With r2SCAN+rVV10, we obtain for InMo3Se3 (space group P63/m) an elastic tensor component C11 of 47.4 GPa, an elastic tensor component C12 of 22.7 GPa, an elastic tensor component C13 of 27.1 GPa, an elastic tensor component C33 of 257 GPa and an elastic tensor component C44 of 24.6 GPa. With DFT (r2SCAN), we obtain for La₃Cu₂Al₇ (space group R3̄m) an ε2 at 3 eV excluding the intraband (Drude) term of 15 and an ε2 at 5 eV excluding the intraband (Drude) term of 9.7. Calculations on Sr₃Pd₂₀Si₆ (space group Fm3̄m) with DFT (r2SCAN) yield a closest Pd–Si contact distance of 2.44 angstrom and a closest Sr–Pd contact distance of 2.93 angstrom. With r2SCAN+rVV10, we obtain for C₁₂H₂₈N₆NiS₂ (space group P1̄) a closest N–H contact distance of 1.02 angstrom, a closest H–C contact distance of 1.09 angstrom, a closest N–C contact distance of 1.18 angstrom, a closest C–S contact distance of 1.63 angstrom and a closest N–Ni contact distance of 2.01 angstrom. Calculations on BaYAgSeS₂ (space group Cmcm) with r2SCAN+rVV10 (remark: elastically unstable) yield an elastic tensor component C44 of -4.1 GPa, an elastic tensor component C55 of 28.6 GPa and an elastic tensor component C66 of 41.4 GPa. Calculations on Zr₂CuAl (space group Amm2) with DFT (r2SCAN) yield an ε2 at 0.5 eV excluding the intraband (Drude) term of 55, an ε2 at 0.75 eV excluding the intraband (Drude) term of 41, an ε2 at 1 eV excluding the intraband (Drude) term of 33, an ε2 at 1.25 eV excluding the intraband (Drude) term of 23, an ε2 at 1.5 eV excluding the intraband (Drude) term of 19 and an ε2 at 2 eV excluding the intraband (Drude) term of 15. With DFT (r2SCAN), we obtain for HfCu₆Al₆ (space group Immm) a nearest-neighbour spacing d(Cu–Cu) of 2.47 angstrom, a closest Cu–Al contact distance of 2.51 angstrom and a closest Hf–Al contact distance of 2.89 angstrom. With DFT (r2SCAN), we obtain for HfNbZn2 (space group P4/mmm) an average partial charge on hafnium by Bader partitioning of 1.20 e, an average partial charge on niobium by Bader partitioning of 0.32 e and an average partial charge on zinc by Bader partitioning of -0.76 e. With DFT (r2SCAN), we obtain for Sc3Ge2S (space group Immm) a modulus of the sulfur nuclear quadrupole coupling e²Qq/h of 0.836 MHz and a S NQR frequency ν_NQR (highest line) of 0.450 MHz. With DFT (r2SCAN), we obtain for Y₆Zn₅Ge (space group Cmmm) an yttrium 4d density of states at the Fermi energy per eV per yttrium atom of 1.29, a zinc 3d density of states at the Fermi energy per eV per zinc atom of 0.021, a germanium 4s density of states at the Fermi energy per eV per germanium atom of 0.020 and a germanium 4p density of states at the Fermi energy per eV per germanium atom of 0.17. With r2SCAN+U+rVV10, we obtain for NaBaCrCl₆ (space group P312) a magnetic moment per atom of 0.00 Bohr magnetons per atom. Calculations on Sn₃P₄ (space group C2/m) with DFT (r2SCAN) yield a volume-normalized absorption cross section of a small nanosphere in water (400–700 nm) of 11 μm²/μm³ and a volume-normalized absorption cross section of a small nanosphere in water (700–1350 nm) of 5.3 μm²/μm³.